First-principles data

Ta6Mo [R-3], (10-10) surface, 10.5 Å film; DFT-PBEsol; specific surface energy: 2.9 J/m2